GGA-PBEsol predicts that monoclinic PbGeGa2F10 (space group C2) has a ρ_calc of 4.891 g/cm³, a nearest-neighbor distance averaged over all atoms of 1.957 Å, a unit-cell parameter a of 8.632 Å, a length of lattice vector b of 6.735 Å, a unit cell dimension c of 7.637 Å and a β (conventional cell) of 111.3 deg.
EAM (force field) predicts that orthorhombic Au8W3Mo (space group Imm2) has a V/N of 17.6 Å3/atom.
rVV10 gives hexagonal AsSeCl (space group P63mc) an E_f of -0.48 eV/atom.
GGA-PBEsol predicts that V_Rh^{0} in cubic Cu4AuRh (space group F-43m) (periodic cell with 24 atoms) has a mean density of states in a window of roughly ±0.4 eV centred on EF of 0.457 states/eV per atom.
r2SCAN meta-GGA gives V_K^{0} (4-fold site) in alpha-NiK3O2 (periodic cell with 24 atoms) a mean outward NN displacement Δr around the defect of 0.224 Å and a largest displacement magnitude among host-lattice atoms of 0.760 Å.
GGA-PBEsol gives Cd_Pb^{0} (site 4 of 4) in monoclinic CdPb4Se2Te3 (space group Cm) (30 atoms per supercell, pure elements as reference) a formation energy E_f of 0.25 eV.
SevenNet-l3i5 (machine-learned potential) predicts that the (10-10) surface of Ba2PdAu6Si (space group R-3m) (7.6 Å film) has a surface energy of 0.54 J m⁻².
WC gives Zn_In (site 2 of 2) in orthorhombic GaInSb2 (space group C222) (site fraction 1/9) (remark: doubtful: the cells may differ in a second way, such as a distortion that only some of them made, so their differences needn't come from the stated change) a mean density of states in a window of roughly ±0.4 eV centred on EF of 0.428 states/eV per atom.
r2SCAN+rVV10 gives Sn_Cr in rhombohedral CrIn2ScO6 (space group R3) (site fraction 1/4) (remark: doubtful: the moment doesn't fit the electron count, so bands are partly filled on this k-mesh) a net magnetic moment of the simulation cell (spin only) of 9.037 μ_B and a maximum local spin moment of 2.582 μ_B.
HSE06 hybrid DFT predicts that monoclinic LuSr5O12 (space group Cm) (two dopants in close proximity) has a calculated maximum gap around the Fermi energy of 4.218 eV and a calculated electronic gap between occupied and empty levels of 4.218 eV.
r2SCAN meta-GGA gives PtNi2Ge4 (space group R-3m) a unit-cell parameter a of 3.816 Å, a unit cell dimension c of 25.41 Å, a ρ_calc of 9.376 g/cm³, a nearest-neighbor distance averaged over all atoms of 2.444 Å and a closest atom–atom distance of 2.378 Å.
GGA-PBEsol predicts that a (100)-oriented surface of monoclinic SrBa2B2O6 (space group C2/m) (8.5 Å thick film) has a CBM depth below vacuum of 1.01 eV.
DFT-LDA gives Nb substituting for Si in beta-Si3N4 (space group P63/m) (1 in 18) a net magnetic moment of the simulation cell (spin only) of 1 μ_B and a maximum local spin moment of 0.604 μ_B.
GGA-PBEsol gives a (0001)-oriented surface of hexagonal InRuMg2 (space group P63/mmc) (12.5 Å thick film) a workfunction of 3.33 eV.
GGA-PBEsol predicts that a (10-10)-oriented surface of hexagonal NiMoAs (space group P-62m) (10.3 Å thick film) has a mean density of states in a window of roughly ±0.2 eV centred on EF of 0.728 states/eV per atom.
DFT-LDA predicts that a neutral Cd vacancy (site 2 of 3) in CdZnS2 (space group P3m1) (36-atom cell, from the pure elements) (remark: doubtful: it includes the strain energy of another functional's geometry) has a formation energy E_f of 3.77 eV.
r2SCAN+rVV10 predicts that the (10-10) surface of Zr3MnAl3Si2 (space group P-62m) (17.0 Å film) has a mean density of states in a window of roughly ±0.2 eV centred on EF of 0.424 states/eV per atom.
r2SCAN meta-GGA gives V_At^{0} in a sheet of CdAt2 (in the astatine-rich limit, using a cell of 36 atoms) a formation energy E_f of 2.64 eV.
PET-OMAD-S (machine-learned potential) gives Ir_Si in hexagonal Co3Si (space group P63/mmc) (site fraction 1/6) an energy of substitution of 1.85 eV.
HSE06 hybrid DFT predicts that monoclinic Ag5NiIr (space group Cm) has a mean density of states in a window of roughly ±0.4 eV centred on EF of 0.447 states/eV per atom.
HSE06 hybrid DFT predicts that a (100)-oriented surface of tetragonal Ga2Co2Y (space group P4/nmm) (6.0 Å thick film) (remark: doubtful: it includes the strain energy of another functional's geometry) has a surface energy of 1.74 J m⁻².
HSE06 hybrid DFT predicts that V_Cd^{0} (site 3 of 6) in triclinic ZnCd6Se3Te4 (space group P1) (28 atoms per supercell, pure elements as reference) (remark: doubtful: it includes the strain energy of another functional's geometry) has a formation energy E_f of 4.00 eV.
r2SCAN meta-GGA predicts that Sb_Ru in orthorhombic RuB2 (space group Pmmn) (site fraction 1/8) has a unit-cell parameter a of 2.911 Å, a length of lattice vector b of 4.706 Å, a unit cell dimension c of 4.074 Å, a mean dopant–neighbour distance over the 8 closest atoms of 2.324 Å and a relative variation of the volume per atom of 3.600 %.
BEEF-vdW gives In_Fe (10-fold site) in trigonal Fe2Te (space group P-3m1) (site fraction 1/16) an energy of substitution of 1.19 eV.